{"compound": "Mn1 O6 Ti2", "space_group": "I41md", "method": "r2SCAN+U", "largest atomic moment [μB]": 2.61, "magnetisation [T]": 0.00, "lead of parallel spins over the best other order [meV per magnetic atom]": -4}
{"compound": "Mg2VO3", "space_group": "P21/m", "method": "r2SCAN+U", "density [g/cm³]": 4.27, "energy above competing phases [meV/atom]": 3}
{"compound": "Co1 Cr2 Cu1 Te6", "space_group": "P3m1", "method": "r2SCAN+rVV10", "remark": "the magnetic order is undecided", "magnetic moment [μB/atom]": 0.55}
{"compound": "Ca2SBr2", "space_group": "Pnma", "method": "r2SCAN+rVV10", "volume [Å³/atom]": 25.6}
{"compound": "O6 Ru1 W1", "space_group": "P21", "method": "r2SCAN+rVV10", "largest atomic moment [μB]": 0.83, "magnetisation [T]": 0.00, "size of the spin polarisation at Fermi level [%]": 90}
{"compound": "Ba1 Cd1 F1 P1", "space_group": "P4/nmm", "method": "r²SCAN", "formation energy [eV/atom]": -2.05}
{"compound": "distorted infinite-layer CaFeO2", "system": "start: r²SCAN", "method": "G₀W₀@r2SCAN", "band gap by G0W0 from r2SCAN [eV]": 2.17, "least direct gap within one spin by G0W0 from r2SCAN [eV]": 2.28, "splitting of the conduction edge between the spins by G0W0 from r2SCAN [eV]": 0.00, "splitting of the valence edge between the spins by G0W0 from r2SCAN [eV]": 0.00}
{"compound": "Gd1 In3 O6", "space_group": "Pc", "method": "r²SCAN", "formation energy [eV/atom]": -2.29}
{"compound": "Cs10Sn4Te3", "space_group": "I-42m", "method": "r2SCAN+rVV10", "density [g/cm³]": 4.44, "energy above competing phases [meV/atom]": 62, "cohesive energy [eV/atom]": 2.53}
{"compound": "As1 Mn1 Pd1", "space_group": "Pnma", "method": "r²SCAN", "largest atomic moment [μB]": 4.08, "magnetisation [T]": 0.97, "size of the spin polarisation at Fermi level [%]": 89, "lead of parallel spins over the best other order [meV per magnetic atom]": 36}
{"compound": "Al1 Ni1 O6 Ta1", "space_group": "P-31c", "method": "r2SCAN+U", "formation energy [eV/atom]": -2.39}
{"compound": "Ge2 Lu1 Sc1 V2", "space_group": "I4mm", "method": "r²SCAN", "volume [Å³/atom]": 18.5}